CrB(111)/AlGaN2(010) [wurtzite (10-10)] interface
functional: r2SCAN+rVV10 with HSE06 band edges
remark: this method failed a lab check: a barrier's change between two metals on one substrate
φBn: 1.81 eV
φBp: 2.58 eV

hexagonal La(0001)/Ba2MgWO6(111) interface
functional: r2SCAN+rVV10
minimum distance across the interface d_min: 2.38 Å
interface dipole potential step ΔV: 2.43 eV

MgV2O6(001)/tetragonal GeO2(101)
functional: r2SCAN+rVV10 with HSE06 band edges
band offset VBM(MgV2O6) − VBM(GeO2): -1.35 eV
band offset CBM(MgV2O6) − CBM(GeO2): -1.12 eV

Te3SeO8(001)/Y2SiO5(20-1) interface
functional: r2SCAN+rVV10
work per unit area to separate the interface into two free surfaces: 0.794 J m⁻²
minimum distance across the interface d_min: 2.16 Å
interface dipole potential step ΔV: -0.160 eV

monoclinic HfZrO4(001) [ferroelectric hafnia (100)]/Si2N2O(110) interface
functional: r2SCAN+rVV10
work per unit area to separate the interface into two free surfaces: 2.82 J m⁻²
minimum distance across the interface d_min: 1.66 Å
interface dipole potential step ΔV: -0.560 eV

MgO(100)/CsN3(112)
functional: r2SCAN+rVV10 with HSE06 band edges
band offset VBM(MgO) − VBM(CsN3): 0.139 eV
band offset CBM(MgO) − CBM(CsN3): 1.43 eV

Ag(100)/Cs2SnCl6(100) interface, coincidence cell 4
functional: r2SCAN+rVV10
minimum distance across the interface d_min: 3.01 Å
interface dipole potential step ΔV: 1.02 eV

MgCl2(0001)/Si(110) interface, coincidence cell 2
functional: r2SCAN+rVV10
work per unit area to separate the interface into two free surfaces: 0.144 J m⁻²
minimum distance across the interface d_min: 3.55 Å
interface dipole potential step ΔV: -0.301 eV

Sr3(AsO4)2 (No. 166)
functional: r²SCAN
V/N: 13.9 A^3/atom

RuAl(100)/Te4O9(0001) interface
functional: r2SCAN+rVV10
remark: this method failed a lab check: work of separation
work per unit area to separate the interface into two free surfaces: 2.14 J m⁻²

Mo3Si(111)/Hf2S(0001) interface
functional: r2SCAN+rVV10
work per unit area to separate the interface into two free surfaces: 4.87 J m⁻²
minimum distance across the interface d_min: 2.63 Å
work function of Mo3Si minus that of Hf2S: 0.0269 eV

cubic HfO2(111)/hexagonal MoTe2(0001)
functional: r2SCAN+rVV10 with HSE06 band edges
band offset VBM(HfO2) − VBM(MoTe2): -2.27 eV
band offset CBM(HfO2) − CBM(MoTe2): 1.96 eV

Er(0001)/PtCoO2(0001) interface, coincidence cell 3
functional: r2SCAN+rVV10
work per unit area to separate the interface into two free surfaces: 6.40 J m⁻²
minimum distance across the interface d_min: 2.45 Å
work function of Er minus that of PtCoO2: -2.04 eV

Mg(OH)2 on PtSeTe
functional: r2SCAN+rVV10 with HSE06 band edges
band offset CBM(Mg(OH)2) − CBM(PtSeTe): 2.63 eV

Cu(100)/SrTiO3(100) interface
functional: r2SCAN+rVV10 with HSE06 band edges
remark: this method failed a lab check: a barrier's change between two metals on one substrate
φBn: 0.182 eV
φBp: 3.15 eV

SrMg(110)/hexagonal NbN(10-10) interface
functional: r2SCAN+rVV10
work per unit area to separate the interface into two free surfaces: 1.98 J m⁻²
minimum distance across the interface d_min: 2.09 Å
work function of SrMg minus that of NbN: -2.83 eV

BP(110)/orthorhombic BaTiO3(010) interface
functional: r2SCAN+rVV10
work per unit area to separate the interface into two free surfaces: 1.53 J m⁻²
minimum distance across the interface d_min: 1.44 Å
interface dipole potential step ΔV: 1.98 eV

I41/amd Sn(100) on Pmc21 ScAlN2(100) [wurtzite (11-20)]
functional: r2SCAN+rVV10 with HSE06 band edges
remark: this method failed a lab check: a barrier's change between two metals on one substrate
φBn: 2.33 eV
φBp: 1.88 eV

cubic CdSe(110)/K3AuO(110), coincidence cell 2
functional: r2SCAN+rVV10 with HSE06 band edges
band offset VBM(CdSe) − VBM(K3AuO): -0.931 eV
band offset CBM(CdSe) − CBM(K3AuO): -0.948 eV

LaCu2(10-11)/AlInN2(010) [wurtzite (10-10)] interface, coincidence cell 3
functional: r2SCAN+rVV10
remark: this method failed a lab check: work of separation
work per unit area to separate the interface into two free surfaces: 2.86 J m⁻²

Ti5Al2C3(0001)/HfN(100) interface
functional: r2SCAN+rVV10
work per unit area to separate the interface into two free surfaces: 2.47 J m⁻²
minimum distance across the interface d_min: 2.88 Å
work function of Ti5Al2C3 minus that of HfN: 2.50 eV

Fe3Al2Si4(010)/Sb2Se3(100) interface
functional: r2SCAN+rVV10
remark: this method failed a lab check: work of separation
work per unit area to separate the interface into two free surfaces: 1.47 J m⁻²

Ir(111)/MgO(001) (rock salt type)
functional: r2SCAN+rVV10
remark: this method failed a lab check: a work of adhesion's change between two substrates
reversible work per unit area to separate the interface into two free surfaces: 0.870 J m⁻²
work of adhesion (limited to the metal's work of cohesion): 0.866 J m⁻²
equilibrium contact angle: 135 °

Mo5Si3(110)/BaF2(110) interface
functional: r2SCAN+rVV10
minimum distance across the interface d_min: 2.08 Å
interface dipole potential step ΔV: 2.20 eV